YHBr2 [No. 194] by r²SCAN+rVV10 → net magnetization 0.00 μB/atom
CsRhPtAs2 [No. 119] by DFT-r2SCAN → net magnetization 0.00 μB/atom
Hf3Ni2Si3 [Cmcm] by DFT-r2SCAN → net magnetization 0.00 μB/atom
iron trifluoride [No. 227] by r²SCAN+U+rVV10 → net magnetization 0.00 μB/atom
CrSeS [No. 12] by DFT-r2SCAN → net magnetization 0.00 μB/atom
titanium(IV) sulfide [No. 62] by DFT-PBE → net magnetization 0.00 μB/atom
ordered LiI0.5Br0.5 [No. 122] by r²SCAN+rVV10 → net magnetization 0.00 μB/atom
FeCo2B [No. 63] by DFT-PBE → net magnetization 1.17 μB/atom
K5Ni2O6 [No. 12] by DFT-r2SCAN (remark: the magnetic order is undecided) → net magnetization 0.23 μB/atom
Sr2YPO6 [No. 225] by DFT-r2SCAN → net magnetization 0.00 μB/atom
Ba3Al5 [No. 166] by DFT-r2SCAN → net magnetization 0.00 μB/atom
Cs3SbF6 [No. 225] by DFT-PBE → net magnetization 0.00 μB/atom
V2B3 [No. 63] by DFT-PBE → net magnetization 0.00 μB/atom
ordered GeTe0.5S0.5 [No. 7] by DFT-PBE → net magnetization 0.00 μB/atom
MoSi2N4 [No. 194] by DFT-PBE → net magnetization 0.00 μB/atom
VMnNi6 [No. 123] by r²SCAN+rVV10 → net magnetization 0.62 μB/atom
CsFe2O3(OH) [No. 4] by DFT-PBE → net magnetization 0.00 μB/atom
palladium chloride [No. 8] by r²SCAN+rVV10 → net magnetization 0.00 μB/atom
RbLaTiO4 [P4/nmm] by DFT-HSE06 → net magnetization 0.00 μB/atom
CsCl-type VMn by DFT-r2SCAN → net magnetization 0.10 μB/atom
KPt4BAs2 [No. 123] by DFT-r2SCAN → net magnetization 0.00 μB/atom
W10Si20N40Se3 [No. 5] by r²SCAN+rVV10 → net magnetization 0.00 μB/atom
HgSe [Pa-3] by DFT-PBE → net magnetization 0.00 μB/atom
NiPdF4 [No. 109] by r²SCAN+U → net magnetization 0.00 μB/atom
Ga8B9N9Se8 [R-3m] by r²SCAN+rVV10 → net magnetization 0.00 μB/atom
Al3PSe3 [No. 8] by DFT-r2SCAN → net magnetization 0.00 μB/atom
Nb5Ge3 [No. 140] by DFT-r2SCAN → net magnetization 0.00 μB/atom
TlHgSbTe3 [No. 9] by r²SCAN+rVV10 → net magnetization 0.00 μB/atom
LuOBr [P213] by HSEsol → net magnetization 0.00 μB/atom
Gd2MnC4 [No. 23] by DFT-r2SCAN → net magnetization 1.83 μB/atom
Rb2WCl6 [No. 139] by HSEsol → net magnetization 0.00 μB/atom
copper zinc tin sulfide [No. 7] by r²SCAN+rVV10 → net magnetization 0.00 μB/atom